Relaxed structures from a DFT study of Si on P's site at the In core of the perfect 60° dislocation in InP (F-43m)

They can include metastable forms and reference structures, such as a clean host or a free molecule. Learned potentials proposed many of the starting structures, and made any amorphous part.

The defect in the dipole's cell (In288P287Si, charge -1), relaxed in r2SCAN:
576
Lattice="19.6787 -20.5315 -0.9592 23.5939 20.5315 0.4259 0 0 16.707" pbc="T T T"
P 23.935 -3.845 -0.062
In 19.053 -2.976 -0.067
In 26.355 -2.996 -0.061
P 16.712 -3.882 0.039
P 21.715 -7.255 0.124
P 29.103 -7.198 0.135
In 24.123 -6.406 0.091
Si 31.593 -3.531 0.094
P 21.515 -17.535 0.211
In 23.973 -16.658 0.203
P 24.137 -14.092 0.224
In 26.583 -13.257 0.228
P 26.642 -10.674 0.191
In 21.781 -9.815 0.2
In 29.076 -9.795 0.215
In 16.91 -6.42 0.207
In 31.53 -6.167 0.187
P 11.419 -0.632 0.237
In 16.811 -16.681 0.271
P 16.953 -14.126 0.338
In 19.347 -13.241 0.263
P 19.382 -10.685 0.261
In 14.625 -9.851 0.398
P 14.553 -7.321 0.409
In 34.159 -2.883 0.41
P 12.246 -10.715 0.536
In 12.062 -3.085 0.453
In 9.827 -6.617 0.642
P 42.139 -0.466 0.584
In 37.482 0.439 0.616
P 35.04 -0.417 0.694
P 7.411 -7.332 0.767
P 9.803 -4.129 0.801
P 38.009 2.96 0.771
In 5.355 -2.932 0.931
In 33.446 4.061 0.943
In 35.858 7.3 0.891
P 33.441 6.569 1.004
P 6.038 -0.446 1.141
In 1.315 0.465 1.106
P 31.09 3.176 1.071
In 31.017 10.683 1.107
In 8.57 0.387 1.163
P 9.212 2.899 1.193
In 28.66 7.35 1.177
P 28.619 9.876 1.208
In 11.796 3.611 1.277
P 11.774 6.255 1.255
P 26.309 6.427 1.305
In 14.189 7.213 1.32
P 14.208 9.823 1.257
P 21.484 9.813 1.342
In 16.64 10.679 1.325
In 23.881 10.695 1.307
P 16.723 13.26 1.327
P 23.95 13.251 1.346
In 26.343 14.153 1.298
P 16.856 2.953 1.443
In 26.444 3.881 1.358
P 19.114 6.389 1.382
In 21.517 7.252 1.37
In 19.165 14.096 1.367
P 19.404 16.658 1.435
P 26.544 16.702 1.394
In 21.856 17.546 1.439
P 14.921 -0.557 1.466
P 24.104 2.959 1.469
In 19.263 3.824 1.472
In 17.262 0.403 1.631
P 22.16 -0.464 1.722
P 29.284 -0.402 1.734
In 24.527 0.424 1.709
P 20.282 -3.85 2.042
In 22.666 -2.991 2
In 31.415 0.831 2.003
P 27.662 -3.793 2.083
In 15.501 -3.006 2.109
In 30.117 -2.896 2.099
P 25.379 -7.242 2.191
In 20.491 -6.401 2.206
In 27.807 -6.371 2.195
In 20.355 -16.661 2.306
P 20.525 -14.102 2.346
In 22.942 -13.231 2.312
P 22.994 -10.666 2.29
P 30.28 -10.723 2.315
In 25.417 -9.814 2.271
P 18.112 -7.277 2.296
P 32.732 -7.176 2.3
P 17.938 -17.572 2.351
In 15.806 -13.239 2.437
In 18.192 -9.824 2.354
P 15.809 -10.7 2.475
In 13.364 -6.482 2.511
In 35.193 -6.376 2.452
P 13.222 -3.962 2.52
P 35.406 -3.799 2.497
In 11.051 -9.912 2.64
In 37.904 -2.998 2.571
P 11.016 -7.404 2.712
P 38.572 -0.488 2.7
In 41.016 0.429 2.682
In 34.049 0.669 2.802
In 6.285 -6.441 2.873
In 8.774 -3.175 2.917
In 36.946 3.914 2.872
P 6.372 -3.906 3
P 34.553 3.156 3.009
P 37.013 6.443 2.964
In 32.258 7.372 3.108
P 2.445 -0.427 3.191
In 4.914 0.464 3.225
P 5.478 2.994 3.25
In 29.916 4.041 3.171
P 32.22 9.885 3.179
P 9.522 -0.733 3.282
In 7.989 3.799 3.277
P 8.105 6.382 3.281
P 29.868 6.552 3.251
In 10.57 7.193 3.33
In 27.444 10.727 3.309
In 13.01 10.751 3.335
In 13.556 0.258 3.429
P 13.137 2.84 3.388
P 15.451 6.368 3.425
In 25.111 7.284 3.397
P 17.86 9.811 3.418
P 25.066 9.833 3.389
In 20.279 10.669 3.431
P 27.481 13.264 3.373
In 22.777 14.115 3.442
P 27.635 3.029 3.46
In 15.554 3.782 3.499
In 22.894 3.84 3.545
P 22.733 6.396 3.461
In 17.872 7.236 3.461
P 20.362 13.234 3.452
P 23.01 16.671 3.519
In 25.429 17.59 3.494
P 20.514 2.966 3.579
P 18.541 -0.459 3.762
P 25.75 -0.467 3.84
In 20.915 0.423 3.775
In 28.063 0.518 3.773
P 23.923 -3.846 4.121
In 19.053 -2.976 4.109
In 26.334 -2.989 4.123
P 16.711 -3.882 4.216
P 21.714 -7.256 4.301
P 29.096 -7.184 4.309
In 24.122 -6.407 4.266
P 31.575 -3.568 4.292
P 21.517 -17.533 4.388
In 16.805 -16.685 4.447
In 23.974 -16.656 4.38
P 24.14 -14.089 4.4
In 26.586 -13.253 4.404
In 19.345 -13.243 4.44
P 19.381 -10.686 4.438
P 26.647 -10.667 4.367
In 21.781 -9.816 4.376
In 29.084 -9.794 4.388
In 16.91 -6.42 4.384
In 31.531 -6.217 4.362
P 11.419 -0.632 4.413
P 16.951 -14.129 4.515
In 14.625 -9.851 4.575
P 14.553 -7.321 4.586
In 12.062 -3.085 4.63
In 34.196 -2.908 4.578
P 12.246 -10.715 4.712
In 9.827 -6.617 4.818
P 42.142 -0.466 4.764
In 37.461 0.428 4.789
P 7.411 -7.332 4.943
P 34.991 -0.419 4.864
P 38.001 2.952 4.947
P 9.803 -4.129 4.977
In 5.355 -2.932 5.108
In 33.448 4.06 5.118
In 35.858 7.299 5.067
P 31.089 3.181 5.25
P 33.441 6.568 5.18
P 6.037 -0.446 5.318
In 8.57 0.386 5.34
In 1.317 0.466 5.284
In 31.017 10.684 5.284
P 9.213 2.899 5.37
P 11.774 6.255 5.431
In 28.659 7.351 5.352
P 14.211 9.819 5.436
P 28.619 9.876 5.384
In 11.795 3.61 5.454
In 26.44 3.887 5.542
P 26.307 6.431 5.484
In 14.19 7.209 5.498
In 21.517 7.252 5.546
P 21.485 9.813 5.518
In 16.643 10.676 5.502
In 23.881 10.695 5.484
P 16.726 13.258 5.501
P 23.95 13.252 5.522
In 19.17 14.094 5.545
In 26.344 14.153 5.474
P 14.92 -0.557 5.643
P 16.855 2.953 5.619
P 24.102 2.962 5.648
In 19.262 3.824 5.648
P 19.114 6.389 5.558
P 19.408 16.656 5.614
P 26.544 16.702 5.571
In 21.86 17.546 5.617
In 17.261 0.403 5.808
P 22.155 -0.463 5.901
P 29.313 -0.423 5.892
In 24.52 0.427 5.891
P 20.277 -3.851 6.22
P 27.679 -3.8 6.247
In 22.659 -2.99 6.182
In 31.414 0.853 6.205
In 15.501 -3.006 6.286
In 30.129 -2.903 6.304
In 25.418 -9.815 6.448
P 25.378 -7.241 6.368
In 20.49 -6.402 6.383
In 27.805 -6.377 6.38
P 17.935 -17.572 6.527
In 20.354 -16.661 6.482
P 20.525 -14.102 6.523
In 22.942 -13.231 6.489
P 22.994 -10.666 6.466
P 30.279 -10.721 6.493
In 18.191 -9.824 6.531
P 18.111 -7.278 6.473
P 32.734 -7.165 6.482
In 15.806 -13.239 6.614
In 35.204 -6.389 6.629
P 15.809 -10.7 6.651
In 13.363 -6.482 6.687
P 13.221 -3.962 6.696
P 35.394 -3.81 6.682
In 37.907 -2.997 6.744
In 11.05 -9.912 6.817
P 11.016 -7.404 6.888
P 38.56 -0.487 6.873
In 41.01 0.429 6.855
In 6.285 -6.441 7.05
In 34.045 0.674 6.996
In 36.948 3.915 7.048
In 8.775 -3.175 7.094
P 37.013 6.443 7.141
P 6.373 -3.907 7.177
P 34.555 3.158 7.185
In 29.913 4.046 7.35
In 32.258 7.372 7.284
P 2.446 -0.427 7.369
In 4.915 0.465 7.402
P 5.478 2.995 7.427
P 29.867 6.556 7.428
P 32.219 9.885 7.356
P 9.523 -0.733 7.459
In 7.989 3.8 7.454
P 8.105 6.384 7.458
In 10.571 7.192 7.507
In 13.009 10.747 7.507
In 27.445 10.726 7.486
P 27.482 13.264 7.549
In 13.556 0.258 7.607
P 13.137 2.84 7.565
P 27.641 3.011 7.63
P 15.452 6.366 7.603
P 22.733 6.397 7.638
In 17.874 7.234 7.638
In 25.11 7.286 7.576
P 17.862 9.81 7.595
P 25.066 9.835 7.567
In 20.281 10.667 7.608
P 20.364 13.232 7.629
In 22.779 14.114 7.619
In 15.554 3.781 7.677
In 22.892 3.841 7.723
P 23.012 16.671 7.697
In 25.43 17.59 7.672
P 20.512 2.967 7.756
P 18.539 -0.459 7.939
In 28.076 0.495 7.944
P 25.756 -0.471 8.011
In 20.911 0.423 7.954
P 23.933 -3.846 8.293
In 19.049 -2.976 8.288
In 26.348 -2.991 8.3
In 24.122 -6.406 8.445
P 16.709 -3.883 8.393
P 26.646 -10.668 8.545
P 21.715 -7.256 8.478
P 29.094 -7.186 8.491
In 31.525 -6.225 8.548
P 31.578 -3.57 8.452
P 21.515 -17.534 8.565
In 16.806 -16.684 8.625
In 23.973 -16.656 8.557
P 24.139 -14.089 8.577
In 26.586 -13.254 8.582
In 19.346 -13.242 8.617
P 19.382 -10.686 8.615
In 21.781 -9.816 8.553
In 29.083 -9.798 8.57
In 16.909 -6.421 8.561
P 11.419 -0.633 8.59
P 16.951 -14.129 8.692
In 14.624 -9.851 8.752
P 14.552 -7.321 8.762
In 12.062 -3.085 8.806
In 34.202 -2.901 8.765
P 12.245 -10.715 8.889
P 42.135 -0.465 8.939
In 9.827 -6.617 8.995
P 34.995 -0.418 9.048
In 37.466 0.43 8.97
P 7.411 -7.332 9.12
P 38.001 2.953 9.124
P 9.802 -4.129 9.154
In 35.858 7.299 9.244
In 5.357 -2.932 9.284
In 33.447 4.061 9.296
P 31.088 3.184 9.427
P 33.441 6.569 9.357
P 6.039 -0.446 9.495
In 8.571 0.387 9.516
In 1.314 0.466 9.46
P 9.213 2.9 9.547
In 28.659 7.351 9.531
In 31.016 10.683 9.461
In 11.796 3.61 9.631
P 11.774 6.256 9.608
P 14.21 9.824 9.611
P 28.619 9.876 9.562
In 26.444 3.88 9.711
P 19.114 6.388 9.736
P 26.308 6.426 9.658
In 14.19 7.21 9.674
In 21.517 7.251 9.724
P 21.486 9.812 9.696
In 16.645 10.673 9.679
In 23.882 10.695 9.662
P 16.728 13.256 9.681
P 23.952 13.251 9.699
In 19.172 14.093 9.721
In 26.345 14.152 9.651
P 26.547 16.701 9.747
P 14.92 -0.558 9.82
P 16.856 2.951 9.796
P 24.104 2.959 9.822
In 19.262 3.823 9.826
P 19.403 16.656 9.789
In 21.858 17.546 9.792
In 17.261 0.401 9.985
P 22.158 -0.463 10.075
P 29.313 -0.423 10.07
In 24.524 0.424 10.066
P 20.279 -3.851 10.394
P 27.68 -3.8 10.424
In 22.662 -2.99 10.355
In 31.416 0.852 10.372
P 25.378 -7.241 10.546
In 15.5 -3.007 10.463
In 30.13 -2.902 10.478
P 22.994 -10.666 10.643
In 25.418 -9.815 10.627
P 18.111 -7.278 10.649
In 20.491 -6.401 10.56
In 27.804 -6.377 10.566
P 17.935 -17.572 10.704
In 20.354 -16.661 10.659
P 20.525 -14.102 10.699
In 22.942 -13.231 10.666
P 30.279 -10.721 10.672
In 18.191 -9.824 10.707
P 32.732 -7.163 10.662
In 15.806 -13.239 10.791
P 15.809 -10.7 10.828
In 35.204 -6.389 10.809
In 13.363 -6.482 10.864
P 13.221 -3.962 10.874
P 35.393 -3.811 10.863
In 37.907 -2.998 10.924
In 11.05 -9.912 10.994
In 41.009 0.429 11.034
P 11.016 -7.404 11.066
P 38.558 -0.487 11.055
In 6.285 -6.441 11.227
In 34.041 0.675 11.18
In 36.948 3.915 11.227
In 8.775 -3.175 11.271
P 37.013 6.443 11.318
P 6.373 -3.907 11.354
P 34.555 3.159 11.362
P 2.446 -0.427 11.543
In 29.917 4.044 11.532
In 32.258 7.372 11.462
P 32.219 9.885 11.533
P 9.523 -0.733 11.636
In 4.915 0.465 11.578
P 5.478 2.994 11.603
In 7.989 3.799 11.63
P 8.105 6.384 11.635
P 29.867 6.555 11.606
P 13.137 2.84 11.742
In 10.571 7.191 11.685
P 25.067 9.832 11.743
In 13.008 10.747 11.686
In 27.444 10.727 11.663
P 27.481 13.264 11.727
In 13.556 0.257 11.784
P 27.64 3.017 11.804
P 15.453 6.365 11.777
P 22.733 6.395 11.815
In 17.873 7.234 11.815
In 25.111 7.282 11.751
P 17.862 9.809 11.772
In 20.281 10.666 11.785
P 20.365 13.231 11.806
In 22.779 14.114 11.795
In 25.432 17.59 11.846
P 20.515 2.966 11.933
In 15.554 3.78 11.853
In 22.895 3.84 11.899
P 23.014 16.67 11.87
P 18.541 -0.459 12.116
In 20.915 0.422 12.13
In 28.074 0.506 12.124
P 25.756 -0.471 12.184
P 23.929 -3.846 12.465
In 19.053 -2.976 12.464
In 26.344 -2.993 12.481
In 24.122 -6.406 12.624
P 16.711 -3.883 12.57
P 31.566 -3.564 12.61
P 21.517 -17.533 12.741
In 23.974 -16.656 12.734
P 26.646 -10.668 12.723
In 21.781 -9.816 12.731
P 21.714 -7.256 12.654
P 29.095 -7.185 12.672
In 16.91 -6.42 12.737
In 31.527 -6.216 12.734
In 16.805 -16.685 12.802
P 24.139 -14.089 12.754
In 26.586 -13.253 12.759
In 19.345 -13.243 12.794
P 19.381 -10.686 12.791
In 29.083 -9.795 12.75
P 11.419 -0.633 12.768
P 16.95 -14.129 12.869
In 14.625 -9.85 12.928
P 14.553 -7.321 12.939
In 12.062 -3.085 12.984
In 34.195 -2.91 12.953
P 12.246 -10.715 13.066
P 42.142 -0.466 13.112
In 9.827 -6.617 13.172
P 34.988 -0.419 13.23
In 37.46 0.429 13.153
P 7.411 -7.332 13.297
P 9.802 -4.129 13.331
P 38 2.952 13.302
In 35.858 7.3 13.421
In 5.356 -2.932 13.461
In 33.447 4.06 13.474
P 33.441 6.568 13.534
In 1.317 0.466 13.635
P 31.093 3.173 13.604
In 31.016 10.684 13.638
P 6.038 -0.447 13.671
In 8.57 0.386 13.693
P 9.212 2.899 13.723
In 28.659 7.352 13.707
P 28.618 9.877 13.739
In 11.795 3.609 13.807
P 11.774 6.253 13.785
P 26.309 6.426 13.835
In 14.19 7.207 13.848
P 14.212 9.816 13.784
In 23.881 10.694 13.838
In 26.344 14.152 13.828
In 26.445 3.88 13.89
P 19.114 6.388 13.913
In 21.517 7.251 13.9
P 21.485 9.813 13.873
In 16.644 10.674 13.855
P 16.728 13.256 13.859
P 23.95 13.251 13.877
In 19.171 14.093 13.896
P 26.544 16.702 13.924
P 14.921 -0.558 13.997
P 16.856 2.953 13.973
P 24.105 2.958 13.999
In 19.263 3.823 14.003
P 19.413 16.655 13.961
In 21.863 17.545 13.966
P 29.303 -0.412 14.233
In 17.262 0.402 14.162
In 24.528 0.423 14.241
P 22.161 -0.464 14.252
In 22.666 -2.991 14.532
P 20.282 -3.85 14.572
P 27.684 -3.79 14.585
In 15.502 -3.006 14.64
In 31.413 0.843 14.572
P 25.38 -7.24 14.722
In 20.491 -6.401 14.737
In 27.807 -6.367 14.748
In 30.146 -2.878 14.686
In 20.355 -16.661 14.835
In 22.942 -13.231 14.843
P 22.994 -10.666 14.82
P 30.28 -10.725 14.849
In 25.417 -9.813 14.804
P 18.112 -7.277 14.826
P 32.733 -7.181 14.837
P 17.938 -17.572 14.88
P 20.525 -14.102 14.876
In 18.192 -9.824 14.884
In 15.806 -13.238 14.968
P 15.81 -10.699 15.005
In 13.363 -6.482 15.041
In 35.195 -6.378 14.982
P 35.412 -3.803 15.044
P 13.222 -3.962 15.051
In 37.909 -3 15.092
In 11.051 -9.912 15.171
P 11.016 -7.404 15.242
P 38.572 -0.489 15.226
In 41.015 0.428 15.207
In 6.285 -6.441 15.404
In 8.774 -3.175 15.448
In 34.047 0.672 15.372
In 36.948 3.916 15.404
P 6.373 -3.907 15.531
P 34.555 3.16 15.54
P 37.014 6.444 15.494
In 32.258 7.372 15.638
P 2.445 -0.427 15.721
In 29.917 4.043 15.703
P 32.219 9.885 15.71
P 9.523 -0.733 15.812
In 4.914 0.464 15.755
P 5.478 2.994 15.78
In 7.989 3.798 15.807
P 8.105 6.382 15.811
P 29.868 6.554 15.781
In 27.444 10.726 15.84
P 13.137 2.84 15.919
In 10.57 7.191 15.86
In 25.111 7.283 15.927
P 25.066 9.833 15.92
In 13.01 10.747 15.855
P 27.481 13.264 15.904
In 13.556 0.258 15.96
P 27.641 3.015 15.983
In 15.554 3.782 16.03
P 15.451 6.367 15.955
P 22.734 6.395 15.991
In 17.873 7.236 15.991
P 17.86 9.811 15.95
In 20.279 10.669 15.962
P 20.362 13.233 15.984
In 22.777 14.115 15.973
P 23.01 16.671 16.049
In 25.429 17.59 16.024
P 20.515 2.966 16.109
In 22.895 3.84 16.075
P 18.542 -0.459 16.293
In 20.916 0.422 16.305
In 28.077 0.5 16.299
P 25.757 -0.473 16.362
